Calculated properties

Q: What does r²SCAN+rVV10 give for Ga2SbAs3 in P3m1?
A: The energy of formation is -0.26 eV per atom.

Task: estimate the r²SCAN result for Ti4RuGe in P21/m.
Answer: density 6.53 g/cm³, energy above competing phases 55 meV/atom, cohesive energy 5.39 eV/atom and states at Fermi level 0.41 per eV per atom

Q: What does PET-MAD, harmonic, on a structure that the potential relaxed and DFT didn't give for Mg6As in Pmmn?
A: The lowest optical phonon at Γ (negative if imaginary) by a learned potential is 12 cm⁻¹, the highest phonon at Γ without the LO shift by a learned potential is 358 cm⁻¹, the lowest phonon among the waves that double the cell (negative if imaginary) by a learned potential is 6 cm⁻¹, the most imaginary phonon (negative, or 0 if there is none) by a learned potential is 0 cm⁻¹, the top of the phonon spectrum by a learned potential is 373 cm⁻¹ and the mean phonon frequency by a learned potential is 184 cm⁻¹.

Task: estimate the r²SCAN result for BaPdAl2O5 in Pmmn.
Answer: net moment 0.00 μB per atom

Q: What does HSE give for Mg2CoO4 in P4122?
A: The calculated least direct gap is 3.19 eV, the density is 4.09 g/cm³ and the energy above competing phases is 94 meV/atom.

Q: What does r²SCAN+rVV10 give for SnMoO3 in P-1?
A: The density is 5.85 g/cm³, the energy above competing phases is 90 meV/atom and the cohesive energy is 5.39 eV/atom.

Q: What does r²SCAN give for Ba2MoN2 in I4/mmm?
A: The largest atomic moment is 0.56 μB, the magnetisation is 0.00 T, the size of the spin polarisation at Fermi level is 0.00 % and the lead of parallel spins over the best other order is -22 meV per magnetic atom.

Q: What does vdW-DF-cx give for GaSe in Pbca?
A: The energy above competing phases is 84 meV/atom.

Task: estimate the PBEsol+DMFT at 600 K with a fixed double counting result for Sc6FeTe2 in P-62m (double counting: fixed, kelvin: 600).
Answer: magnetic ions' share of the states at the poorer edge of the gap by DMFT, taken as 0 if there is no gap or a wide band sets it 0.00 %

Q: What does r²SCAN+U give for NiW2O6 in P42/mnm?
A: The largest atomic moment is 1.63 μB, the magnetisation is 0.00 T and the lead of parallel spins over the best other order is -3 meV per magnetic atom.

Q: What does r²SCAN give for LiMnRh4Al6 in P-3m1?
A: The volume is 13.4 Å³ per atom.

Q: What does r²SCAN give for Li3FeN2 in P-4m2?
A: The shear modulus is 78 GPa and the Young's modulus is 188 GPa.

Q: What does r²SCAN give for ZrAuGa in F-43m?
A: The net moment is 0.00 μB per atom.

Task: estimate the r²SCAN result for a (100)-oriented surface of Pt8CrO4(SO4)7 in P-4 (non-spin-polarized) (remark: may be polar).
Answer: surface energy 0.82 J/m²

Q: What does r²SCAN+rVV10 give for Be4P2Te in P3m1?
A: The shear modulus is 60 GPa and the Young's modulus is 144 GPa.

Task: estimate the r²SCAN result for Ru2Cu3 in C2/m.
Answer: volume 12.3 Å³ per atom